Simulation summary

HgIn2GaSnP5 (C2221) by r2SCAN+rVV10 => mass density 5.32 g/cm3, energy above the lowest-energy combination of other phases 28 meV atom⁻¹, cohesive energy 3.26 eV per atom
HgCd3Te4 (I-42m) by r2SCAN+rVV10 => mass density 6.28 g/cm3, energy above the lowest-energy combination of other phases 3 meV atom⁻¹, cohesive energy 2.25 eV per atom
La4Y2O9 (C2/m) by r2SCAN => mass density 6.30 g/cm3, cohesive energy 7.01 eV per atom
Ni2PtIrO8 (Cmmm) by r2SCAN => mass density 8.60 g/cm3, energy above the lowest-energy combination of other phases 22 meV atom⁻¹, cohesive energy 4.58 eV per atom, DOS at the Fermi level 0.22 per eV per atom
Ra2BaLaPd4 (Pmm2) by r2SCAN => mass density 7.72 g/cm3, energy above the lowest-energy combination of other phases 71 meV atom⁻¹, cohesive energy 3.71 eV per atom, DOS at the Fermi level 0.54 per eV per atom
Mg4Sc5In3S16 (P2) by r2SCAN+rVV10 => mass density 3.21 g/cm3, energy above the lowest-energy combination of other phases 16 meV atom⁻¹, cohesive energy 4.72 eV per atom
CuGeAsTe (C2/m) by r2SCAN => mass density 5.73 g/cm3, energy above the lowest-energy combination of other phases 60 meV atom⁻¹, cohesive energy 3.27 eV per atom, DOS at the Fermi level 0.27 per eV per atom
CsLiZn12Al2 (P-3m1) by r2SCAN+rVV10 => mass density 5.83 g/cm3, energy above the lowest-energy combination of other phases 44 meV atom⁻¹, cohesive energy 1.91 eV per atom, DOS at the Fermi level 0.25 per eV per atom
YBiAl2O6 (R3) by r2SCAN => mass density 7.06 g/cm3, energy above the lowest-energy combination of other phases 67 meV atom⁻¹, cohesive energy 5.98 eV per atom
Sr3SnS (Pnma) by r2SCAN+rVV10 => mass density 3.92 g/cm3, energy above the lowest-energy combination of other phases 54 meV atom⁻¹, cohesive energy 3.88 eV per atom
MgBeTe2 (Pna21) by r2SCAN+rVV10 => mass density 4.35 g/cm3, energy above the lowest-energy combination of other phases 36 meV atom⁻¹, cohesive energy 3.37 eV per atom
ZrCuSiAs-type LaZnAsO (P4/nmm) by r2SCAN => mass density 6.44 g/cm3, energy above the lowest-energy combination of other phases -132 meV atom⁻¹, cohesive energy 4.86 eV per atom